Computed values

crystal; symmetry; system; theory; total EPC strength
Sc4ZrN4; Cm; spin-orbit: if heavy; linear response in r2SCAN; 0.33
TiVC2; R-3m; -; linear response in PBEsol; 0.48
Sr2Pd4As3; I-4m2; -; linear response in PBEsol; 0.44
Ti2V3C5; C2/m; -; linear response in r2SCAN; 0.78
ordered Zr0.8Ti0.2N; I4/m; -; linear response in r2SCAN; 0.978
Ti2Zn3Al3; P4mm; spin-orbit: if heavy; linear response in r2SCAN; 0.16
Sr8AgN4; R-3m; -; linear response in r2SCAN; 0.09
Mg2ZrN2; P-3m1; -; linear response in r2SCAN; 0.34
Li2Pd3Au7; Fmmm; -; linear response in r2SCAN; 0.16
DyPt2Si; Pnma; -; linear response in r2SCAN; 0.49
perovskite CaNbO3; -; -; linear response in r2SCAN; 0.35
Er2Ir3Sn5; Cmc21; -; linear response in r2SCAN; 0.40
hexagonal Pd2Ge; P-62m; -; linear response in r2SCAN; 0.31
NbO; Pm-3m; -; linear response in PBEsol; 0.47
Ag3Al; R3; -; linear response in r2SCAN; 0.17
ordered TbSe0.5S0.5; R3m; -; linear response in r2SCAN; 0.11